Calculated properties

We ran PET-OMAD-S+D3(BJ) (machine-learned potential) on Al2 Se3 Te2 Zn2 [P-3m1] and found that its formation enthalpy is -0.4 eV/atom.

When Y4AsSbBi2 [P2/m] is calculated with DFT-PBEsol, the formation enthalpy is -1.2 eV/atom.

We ran DFT-HSE06 on Br3 Cs1 Ge1 [Pnma] and found that its formation enthalpy is -1.2 eV/atom.

We ran DFT-PBEsol on Au3 Mg5 [Cmmm] and found that its formation enthalpy is -0.5 eV/atom.

We ran DFT (LDA) on Au1 In1 N2 Zr4 [P-6m2] (remark: doubtful: it includes the strain energy of another functional's geometry) and found that its formation enthalpy is -1.3 eV/atom.

We ran AM05 on Hg3 Pb3 Se5 Te1 [P3m1] and found that its formation enthalpy is -0.3 eV/atom.

When N4 O2 Ti1 Zr3 [Amm2] is calculated with DFT (LDA), the formation enthalpy is -2.4 eV/atom.

When Ni1 Sc1 Zn4 [P-6m2] is calculated with MACE-MPA-0 (machine-learned potential), the formation enthalpy is -0.3 eV/atom.

We ran DFT-r2SCAN on Li2ScBS4 [I-4] and found that its formation enthalpy is -1.3 eV/atom.

We ran PBEsol+D3 on Bi1 In2 P1 [P3m1] (remark: doubtful: it includes the strain energy of another functional's geometry) and found that its formation enthalpy is 0.0 eV/atom.

When TaAsO5 [P4/nmm] is calculated with rMS-RPBEl (remark: doubtful: it includes the strain energy of another functional's geometry), the formation enthalpy is -1.8 eV/atom.

We ran DFT-r2SCAN on In1 P1 Ti2 [P63/mmc] and found that its formation enthalpy is -0.8 eV/atom.